DFT results

## orthorhombic S1 Se1 Te4 Zn6 (No. 21)
MS2 results
orientationally averaged effective hole mass (harmonic average): 0.234 m0

## Mo1 S4 W1, 2D sheet, +3% uniaxial strain in its plane, at right angles to a shortest lattice vector
DFT-PBE results
orientationally averaged effective hole mass (harmonic average): 2.279 m0
strain energy per atom: 9.747 meV atom⁻¹
uniaxial stress (tension positive): 3.591 N/m

## rhombohedral Al2 Ga1 In1 O6 (No. 146)
DFT-PBEsol results
orientationally averaged effective hole mass (harmonic average): 1.819 m0

## theta-Al₂O₃ (No. 12), +1.6% biaxial strain in the (001) plane
DFT-PBEsol results
remark: doubtful
orientationally averaged effective hole mass (harmonic average): 4.371 m0

## tetragonal Bi1 K1 O6 Ti2 (No. 121)
r²SCAN+rVV10 results
remark: doubtful
orientationally averaged effective hole mass (harmonic average): 1.473 m0

## monoclinic O8 Si3 Sn1 (No. 10)
DFT (r2SCAN) results
orientationally averaged effective hole mass (harmonic average): 1.336 m0

## monoclinic Al4 Cd1 O7 (No. 15), +1.2% uniaxial strain along [100]
WC results
remark: doubtful
orientationally averaged effective hole mass (harmonic average): 1.512 m0

## rhombohedral Cs1 F2 Na1 (No. 166)
DFT-PBEsol results
remark: doubtful
orientationally averaged effective hole mass (harmonic average): 2.254 m0

## orthorhombic Mg1 O2 Sn1 (No. 74), -1.2% uniaxial strain along [010]
LAK results
remark: doubtful
orientationally averaged effective hole mass (harmonic average): 0.641 m0

## monoclinic Cu1 Na1 O4 Sc2 (No. 12)
WC results
remark: doubtful
orientationally averaged effective hole mass (harmonic average): 2.421 m0

## orthorhombic Nb2 O5 (No. 65)
DFT-PBEsol results
orientationally averaged effective hole mass (harmonic average): 1.977 m0

## trigonal Mg4 S1 Se2 Te1 (No. 156)
DFT-PBEsol results
orientationally averaged effective hole mass (harmonic average): 0.503 m0

## cubic Cl6 Cs3 Sc1 (No. 225)
SCAN results
remark: doubtful
orientationally averaged effective hole mass (harmonic average): 3.616 m0

## trigonal Ga1 In1 N2 (No. 156), +1.5% uniaxial strain along [1-100]
revPBE+D3(BJ) results
orientationally averaged effective hole mass (harmonic average): 0.166 m0
strain energy per atom: 1.426 meV atom⁻¹
uniaxial stress (tension positive): 2.811 GPa

## orthorhombic Cd1 Na2 Sb2 Sr1 (No. 26)
DFT-PBEsol results
remark: doubtful: the gap is so narrow that the bands may be inverted
orientationally averaged effective hole mass (harmonic average): 0.107 m0

## rhombohedral B1 Br1 N2 Sr2 (No. 166), -3% biaxial strain in the (0001) plane
DFT-PBEsol results
remark: doubtful
orientationally averaged effective hole mass (harmonic average): 2.983 m0

## NaAuC2N2 (R-3), at 7.5 GPa
optB88-vdW results
remark: doubtful
orientationally averaged effective hole mass (harmonic average): 0.103 m0

## trigonal Hf1 O9 Sr3 Ti2 (No. 164)
DFT-PBEsol results
remark: doubtful
orientationally averaged effective hole mass (harmonic average): 1.155 m0

## trigonal Al3 Ga1 N4 (No. 156), at 1.5 GPa
DFT-PBE results
orientationally averaged effective hole mass (harmonic average): 0.778 m0

## tetragonal S2 Se1 Zn3 (No. 119), -0.5% biaxial strain in the (001) plane
DFT-PBEsol results
orientationally averaged effective hole mass (harmonic average): 0.315 m0
strain energy per atom: 0.401 meV atom⁻¹
half-trace of the in-plane stress tensor (compression negative): -0.432 GPa

## Li2FCl (P4/mmm)
PBE+D3(BJ) results
remark: doubtful
orientationally averaged effective hole mass (harmonic average): 0.947 m0

## InGa5N6 (P31m), +2% biaxial strain in the (10-10) plane, other dimensions held
DFT-PBEsol results
orientationally averaged effective hole mass (harmonic average): 0.311 m0
strain energy per atom: 11.88 meV atom⁻¹
half-trace of the in-plane stress tensor (compression negative): 7.824 GPa

## orthorhombic O8 Ti3 Zr1 (No. 21)
DFT (r2SCAN) results
remark: doubtful
orientationally averaged effective hole mass (harmonic average): 2.578 m0

## tetragonal Ca1 O6 Pb1 Zr2 (No. 121), on the lattice of SrPbZr2O6
DFT-PBE results
orientationally averaged effective hole mass (harmonic average): 1.335 m0

## monoclinic Hf1 O4 Ti1 (No. 11)
DFT-PBE results
orientationally averaged effective hole mass (harmonic average): 1.824 m0

## rhombohedral C5 Si4 Ti1 (No. 160), at 2 GPa
DFT (r2SCAN) results
orientationally averaged effective hole mass (harmonic average): 0.694 m0

## GaAl2PAs2 (Cm)
DFT-PBE results
orientationally averaged effective hole mass (harmonic average): 0.218 m0

## cubic O6 Pb2 Si1 Ti1 (No. 225)
DFT-PBEsol results
orientationally averaged effective hole mass (harmonic average): 0.431 m0
arithmetic mean of the Voigt and Reuss shear moduli: 110.4 GPa
E_Hill: 281.0 GPa
Poisson's ratio (Voigt–Reuss–Hill average): 0.273
v_L (polycrystal): 6.330 km s⁻¹

## rhombohedral B6 Ba2 Mg1 O12 (No. 148), at 1.5 GPa
DFT-PBE results
orientationally averaged effective hole mass (harmonic average): 2.901 m0

## Cd2InAl3O8 (Cm), +4.5% biaxial strain in the (001) plane, other dimensions held
DFT-PBE results
remark: doubtful
orientationally averaged effective hole mass (harmonic average): 2.519 m0

## orthorhombic Au2 Br5 Cs2 I1 (No. 42)
PBE+D3 results
remark: doubtful: the gap is so narrow that the bands may be inverted
orientationally averaged effective hole mass (harmonic average): 0.196 m0

## monoclinic S7 Se1 W4 (No. 8), -1% biaxial strain in the (100) plane
PBE+D3(BJ) results
orientationally averaged effective hole mass (harmonic average): 0.707 m0
strain energy per atom: 3.452 meV atom⁻¹
half-trace of the in-plane stress tensor (compression negative): -3.043 GPa